DFT results

Crystal  Symmetry  Theory  Result
GdNiC2 (gadolinium nickel carbide)  Amm2  DFT-r2SCAN  per-atom electron population of the occupied Gd(5d) states 2.0; DOS-weighted average of E − EF over occupied Gd 5d states -4.01 eV; per-atom electron population of the occupied Gd(4f) states 7.1; DOS-weighted average of E − EF over occupied Gd 4f states -5.32 eV; per-atom electron population of the occupied Ni(3d) states 8.7; DOS-weighted average of E − EF over occupied Ni 3d states -2.85 eV
C23H14O  P-1  r²SCAN+rVV10  conduction-band effective mass 2.70 m0
Tm2Mn3Si5 (thulium manganese silicide)  P4/mnc  DFT-r2SCAN  Tm 5d projected DOS at the Fermi level (states/eV per Tm atom) 0.39; Mn 3d projected DOS at the Fermi level (states/eV per Mn atom) 0.77; Si 3p projected DOS at the Fermi level (states/eV per Si atom) 0.15
Ca2PaS4 (calcium protactinium sulfide)  Pbam  DFT-r2SCAN  density of states effective mass for electrons 7.0 m0; effective density of states at the conduction band edge at 300 K 4.7e+20 cm⁻³; spacing of the two lowest conduction bands in the spin channel of the CBM 0.00 eV; valence band DOS mass 25 m0; NV (300 K) 3.1e+21 cm⁻³; energy separation to the next valence band of the same spin 0.00 eV
Li5Si2As4  C2/m  DFT-r2SCAN  DOS at the Fermi level 0.066 per eV per atom
Tl2YGaCl6 (thallium yttrium gallium chloride)  R-3  r²SCAN+rVV10  calculated direct band gap with SOC 2.91 eV
MnF4 (manganese fluoride)  Pnma  DFT-HSE06  calculated smallest direct band-gap energy Eg,dir 3.53 eV
intermetallic LiScPdIn  F-43m  DFT-r2SCAN  imaginary part of the interband dielectric function at 0.5 eV 12; imaginary part of the interband dielectric function at 0.75 eV 3.3; imaginary part of the interband dielectric function at 1 eV 2.0; imaginary part of the interband dielectric function at 1.25 eV 2.4; imaginary part of the interband dielectric function at 1.5 eV 7.6; imaginary part of the interband dielectric function at 2 eV 18
Ba2AuSb2 (barium gold antimonide)  C2/m  DFT-HSE06  calculated band gap 0.00 eV
LiPuN2 (lithium plutonium nitride)  I41/amd  DFT-r2SCAN  Pu 6d projected DOS at the Fermi level (states/eV per Pu atom) 0.076; Pu 5f projected DOS at the Fermi level (states/eV per Pu atom) 0.93; N 2p projected DOS at the Fermi level (states/eV per N atom) 0.082
H2 K2 S1 Se1  Pm  DFT-r2SCAN  electron effective mass me* at 19° to [10−1] 0.37 m0; electron mass parallel to the b-axis 0.40 m0; electron effective mass me* at 5° to [101] 0.51 m0
H3 O16 P4 V2  P1  r²SCAN+U  per-atom electron population of the occupied O(2p) states 5.0; occupied O 2p band centre relative to the VBM -3.72 eV